Formula, Symmetry, Case, Theory, Remark, Result
Ru₂Al₃, I4/mmm, "off-center N_Al, the 2a Al site", r²SCAN + defect scattering theory, not checked against measurements; it's magnetic in only some functionals, "orientationally averaged specific residual resistivity (dilute limit) 43.8 μΩ cm per at.%; specific residual resistivity along the a axis (dilute limit) 26.0 μΩ cm per at.%; residual resistivity increase per at.% of defects along [001], dilute limit 79.4 μΩ cm per at.%"
gaseous InEt2Cl, -, name: chlorodiethylindium, B2GP-PLYP-D3(BJ)//ωB97X-D3(BJ), not checked against measurements, IP_vert 9.05 eV; adiabatic ionization energy (AIE) 8.27 eV; EA_ad 0.82 eV; anion vertical electron detachment energy (VEDE) 1.71 eV
BH₂Br* → BH₂* + Br* on Mo(111), -, -, r²SCAN+rVV10//rev-vdW-DF2, "the same calculation in rev-vdW-DF2 missed its lab check; no saddle, as the path falls straight to the products; a reactant or product has no intact minimum", "Ea,app along the proposed path (gas-phase reactant as reference) -2.68 eV"
"Ti-site co-substituted SrTiO₃ perovskite (1 Mg + 2 Ta, 8-f.u. cell)", -, "lowest arrangement found, stress-free, space group P1, pseudocubic axes a ≤ b ≤ c", PBEsol on r²SCAN+rVV10 geometries, not checked against measurements; its symmetry isn't settled, mean Born dynamical charge of oxygen in the a direction -2.97 e; mean oxygen dynamical effective charge along the b axis -2.97 e; average Born effective charge of O along the c axis -2.94 e
wurtzite AlN, -, Oᵢ defect, r²SCAN, -, Bader charge on O for defect charge state q = +1 -1.08 e; Bader charge on O for defect charge state q = 0 -1.15 e; Bader charge on O for defect charge state q = -2 -1.77 e
monoclinic HfO2, P21/c, "Se on O's site, on the 4e site with 3 Hf + 1 O neighbours at a mean 2.19 Å", r²SCAN with HSE06 band edges, an unsure finite-size correction; the host's gap may be too narrow, transition level ε(+6/+4) measured from the VBM 0.61 eV; transition level ε(+6/+4) measured down from the CBM 5.07 eV; transition level ε(+4/+2) measured from the VBM 1.47 eV; transition level ε(+4/+2) measured down from the CBM 4.21 eV
Pt, Fm3̄m, "mode I cleavage on (110), with a stepped cut in a cell of 2.79 × 7.88 Å", PBEsol on rescaled r²SCAN geometries, not checked against measurements, work of cleavage into two relaxed surfaces with the energetically most favourable structure found at the r2SCAN level 4.24 J/m²
amorphous Al₂O₃ with 7.2 OH per 100 Å² of surface, -, "reaction PH2(tBu) → PH(tBu)* + H* (PH2(tBu) = (tert-butyl)phosphine), 1.11 nm² cell, gas at 10 Pa", transition-state theory on optB88-vdW//r²SCAN+rVV10, "r2SCAN+rVV10 missed its lab check on sticking probabilities; one patch of a glass that a learned potential made; the product can fall back, so it assumes a further step that takes 1 s; the slab has a lower form; with estimated vibrations", "common logarithm of the net per-site reaction rate in s⁻¹ at 150 °C, competition from other reactions ignored -27.0; common logarithm of the net per-site reaction rate in s⁻¹ at 250 °C, competition from other reactions ignored -24.4; common logarithm of the net per-site reaction rate in s⁻¹ at 350 °C, competition from other reactions ignored -22.6; common logarithm of the net per-site reaction rate in s⁻¹ at 450 °C, competition from other reactions ignored -21.2"
GaCl(NH₃) + Cl⁻ channel of DEA to gaseous GaCl₂(NH₃), -, -, PBE0-D3(BJ)//ωB97X-D3(BJ), not checked against measurements, thermochemical reaction threshold ΔE(0 K) -0.90 eV
isolated neutral Ca–Mo atom pair, -, "lowest electronic state found, positive if the Mo end is positive", scalar-relativistic r²SCAN, -, electric dipole moment μ(r = 0.6 Å) 1.66 D; electric dipole moment μ(r = 0.7 Å) 2.06 D; electric dipole moment μ(r = 0.8 Å) 2.79 D; electric dipole moment μ(r = 0.9 Å) 2.01 D; electric dipole moment μ(r = 1 Å) 0.89 D; electric dipole moment μ(r = 1.1 Å) 0.78 D
CCHCHCO(a) → CHCHC(a) + CO(a) on the ruthenium (0001) surface, -, -, RPBE//rev-vdW-DF2, not checked against measurements, energy of reaction with all species adsorbed separately -0.56 eV
gas-phase reaction CH3CH(CH3)CH3 → CH3C(CH3)CH3 + H, -, -, rev-vdW-DF2//PBE0-D3(BJ), not checked against measurements, ΔHr(T = 298 K) 391.9 kJ mol⁻¹
the gas-phase dissociation WO(NMe2)2 → WO(NMe2) + NMe2, -, -, PBE0-D3(BJ)//ωB97X-D3(BJ), not checked against measurements, BDE at 0 K 3.99 eV
gaseous MoCp(CO), -, name: carbonyl(cyclopentadienyl)molybdenum, CCSD(T)//ωB97X-D3(BJ), not checked against measurements; a ground state's spin is unsure, vertical electron affinity EA_v 0.72 eV; EA_ad 0.80 eV; anion vertical electron detachment energy (VEDE) 1.30 eV
α-quartz SiO₂, -, "Se(O) defect, charge -1, spin 1/2, about C1 symmetry, nucleus: Si with 3 O at 1.67 to 1.69 Å and 1 Se at 2.43 Å, with the most spin", PBEsol on HSE06 geometries, this charge is never the stable one; the isotropic part lacks core polarization, ²⁹Si Fermi contact term -939 MHz; axial spin-dipolar term b of the ²⁹Si A-tensor (A∥ = a_iso + 2b) -31.5 MHz
otherwise hydrogen-covered silicon (110) surface, -, "reaction AsH3(g) → AsH2* + H* (dissociative adsorption) at two bonded surface atoms (bare Si and bare Si), 1.25 nm² cell", HSE06-D3(BJ)//r²SCAN+rVV10, not checked against measurements, precursor-state adsorption energy before reaction (negative = bound) -1.01 eV; reaction energy from separated reactants to product -2.66 eV